vacuum-separated HfO₂ (010) slab containing 6 cation layers and constructed from the monoclinic structure (space group P21/c), NH groups replacing surface oxygen one for one, 1 per 26 Å² on each face by one-shot HSE06 on r2SCAN+rVV10 orbitals and geometries (remark: not checked against measurements; sensitive to the arrangement of H; the k-mesh can miss a band edge) -> mean IE of the two faces 7.07 eV, EA (average of both surfaces) 2.27 eV, calculated band gap Eg (counting any surface states) 4.80 eV
free-standing Hf₀.₅Zr₀.₅O₂ slab (parent phase: tetragonal P42/nmc, orientation: (001), cation layers: 4), indexed on a 3.6 × 3.6 × 5.2 Å cell, Hf and Zr in alternate planes, in-plane lattice relaxed, with areas as cut, bare by HSE06 on r2SCAN+rVV10 geometries (remark: not checked against measurements; the film left that phase as it relaxed, and what it became depends on the search; the k-mesh can miss a band edge) -> mean IE of the two faces 9.25 eV, EA (average of both surfaces) 3.50 eV, calculated band gap Eg (counting any surface states) 5.75 eV
a free-standing (100) film of 8 cation layers cut from non-polar orthorhombic (Pbcn) ZrO2, indexed on a 5.0 × 5.6 × 5.2 Å cell, bare by one-shot HSE06 on r2SCAN+rVV10 orbitals and geometries (remark: not checked against measurements; the Pbcn crystal isn't quite a minimum; it may have no barrier to the lower form; only metastable; the k-mesh can miss a band edge) -> mean IE of the two faces 8.01 eV, EA (average of both surfaces) 2.98 eV, calculated band gap Eg (counting any surface states) 5.04 eV